Ti3Zn2Al (P2/m, monoclinic) by DFT (PBEsol) => calculated band gap 0.00 eV
HfTaSi2C4 (P3m1) by vdW-DF-cx => calculated band gap 0.00 eV
SrBr2 (P4_2/mnm, tetragonal), on the lattice of CaBr2 by HSE06 hybrid DFT => calculated band gap 6.04 eV
WRu2VC4 (Pmm2, orthorhombic) by HSE06 hybrid DFT => calculated band gap 0.00 eV
Al5P2As3 (I-4m2) by HSE06 hybrid DFT => calculated band gap 2.14 eV
Lu2Zr2O7 (C2/m, monoclinic) by HSE06 hybrid DFT => calculated band gap 5.82 eV
ordered In0.75Ga0.25Se (Cmcm, orthorhombic), on the lattice of In3GaTe4 by HSE06 hybrid DFT => calculated band gap 1.48 eV
LiAg2NbSeS3 (Cm) by HSE06 hybrid DFT => calculated band gap 2.34 eV
WAlO4 (Cmmm, orthorhombic), -4.5% uniaxial strain along [001], other dimensions held by HSE06 hybrid DFT => calculated band gap 0.00 eV
ordered CsK0.5Rb0.5AuP (Pm, monoclinic) by evGW0@r2SCAN => calculated band gap 1.75 eV
AgZn2InO4 (I-42m), -3% uniaxial strain along [110], other dimensions held by r2SCANh => calculated band gap 0.88 eV
RhIn2 (P4/mmm, tetragonal) by HSE06 hybrid DFT => calculated band gap 0.00 eV
SiC2O4 (C2/c, monoclinic) by mBJ => calculated band gap 2.73 eV
ordered Ga0.8Al0.2P (Imm2, orthorhombic) by HSE06 hybrid DFT => calculated band gap 2.30 eV
hexagonal La2O3 (P-3m1) by DD-PBE0 => calculated band gap 5.71 eV [experiment: band gap 6.0 eV (indirect, approximate)]
NbGaF6 (P312, trigonal), +0.8% biaxial strain in the (0001) plane by HSE03 => calculated band gap 3.86 eV